Computed values

| crystal | space group | method | result |
|---|---|---|---|
| orthorhombic La2Ga5Al | Amm2, orthorhombic | r2SCAN meta-GGA | electrons per atom (filled shells, La 5d) 2.3; band centre from the Fermi level (filled shells, La 5d) -2.10 eV; electrons per atom (filled shells, La 4f) 0.1; band centre from the Fermi level (filled shells, La 4f) -1.39 eV; electrons per atom (filled shells, Ga 4s) 1.1; band centre from the Fermi level (filled shells, Ga 4s) -5.85 eV |
| orthorhombic Cs2Li4BiSb | Pmm2, orthorhombic | r²SCAN+rVV10 | electrons per atom (filled shells, Cs 5p) 6.0; band centre from the valence band top (filled shells, Cs 5p) -9.80 eV; electrons per atom (filled shells, Bi 6s) 1.7; band centre from the valence band top (filled shells, Bi 6s) -9.71 eV; electrons per atom (filled shells, Bi 6p) 4.8; band centre from the valence band top (filled shells, Bi 6p) -1.13 eV |
| Zr2Ir3Sn2 | R3m | r2SCAN meta-GGA | electrons per atom (filled shells, Zr 4d) 3.0; band centre from the Fermi level (filled shells, Zr 4d) -3.48 eV; electrons per atom (filled shells, Ir 5d) 8.1; band centre from the Fermi level (filled shells, Ir 5d) -3.59 eV; electrons per atom (filled shells, Sn 5s) 1.3; band centre from the Fermi level (filled shells, Sn 5s) -9.00 eV |
| trigonal NiSe2 | P-3m1, trigonal | r²SCAN+rVV10 | electrons per atom (filled shells, Ni 3d) 8.6; band centre from the Fermi level (filled shells, Ni 3d) -2.88 eV; electrons per atom (filled shells, Se 4p) 4.3; band centre from the Fermi level (filled shells, Se 4p) -3.83 eV |
| triclinic Cr2MnIr9 | P-1, triclinic | r2SCAN meta-GGA | electrons per atom (filled shells, Cr 3d) 5.0; band centre from the Fermi level (filled shells, Cr 3d) -2.35 eV; electrons per atom (filled shells, Mn 3d) 5.6; band centre from the Fermi level (filled shells, Mn 3d) -2.97 eV; electrons per atom (filled shells, Ir 5d) 7.9; band centre from the Fermi level (filled shells, Ir 5d) -3.76 eV |
| tetragonal Ba2Zn4Ga3Ge | P-4m2, tetragonal | r2SCAN meta-GGA | electrons per atom (filled shells, Ba 5p) 6.0; band centre from the Fermi level (filled shells, Ba 5p) -13.28 eV; electrons per atom (filled shells, Zn 3d) 10; band centre from the Fermi level (filled shells, Zn 3d) -7.29 eV; electrons per atom (filled shells, Ga 4s) 1.6; band centre from the Fermi level (filled shells, Ga 4s) -5.93 eV |
| Y3ZnS2 | Immm | r2SCAN meta-GGA | electrons per atom (filled shells, Y 4d) 2.3; band centre from the Fermi level (filled shells, Y 4d) -2.46 eV; electrons per atom (filled shells, Zn 3d) 9.9; band centre from the Fermi level (filled shells, Zn 3d) -7.14 eV; electrons per atom (filled shells, S 3p) 4.7; band centre from the Fermi level (filled shells, S 3p) -4.70 eV |
| szomolnokite (FeSO4·H2O) | C2/c, monoclinic | r²SCAN+U | electrons per atom (filled shells, Fe 3d) 6.2; band centre from the valence band top (filled shells, Fe 3d) -3.09 eV; electrons per atom (filled shells, H 1s) 0.3; band centre from the valence band top (filled shells, H 1s) -9.02 eV; electrons per atom (filled shells, S 3p) 1.2; band centre from the valence band top (filled shells, S 3p) -7.77 eV |
| trigonal FrCu3O2 | P-3m1, trigonal | r2SCAN meta-GGA | electrons per atom (filled shells, Cu 3d) 9.6; band centre from the valence band top (filled shells, Cu 3d) -2.29 eV; electrons per atom (filled shells, O 2p) 5.1; band centre from the valence band top (filled shells, O 2p) -4.76 eV |
| triclinic C12H12CuN8 | P-1, triclinic | r²SCAN+rVV10 | electrons per atom (filled shells, H 1s) 0.7; band centre from the valence band top (filled shells, H 1s) -6.34 eV |
| NaCl-type InAs | - | r2SCAN meta-GGA | electrons per atom (filled shells, In 5s) 1.1; band centre from the Fermi level (filled shells, In 5s) -5.14 eV; electrons per atom (filled shells, In 5p) 1.6; electrons per atom (filled shells, As 4s) 1.6; band centre from the Fermi level (filled shells, As 4s) -10.30 eV; electrons per atom (filled shells, As 4p) 3.7 |
| cubic HfZrFeRu | F-43m, cubic | r2SCAN meta-GGA | electrons per atom (filled shells, Ru 4d) 7.4; band centre from the Fermi level (filled shells, Ru 4d) -2.76 eV |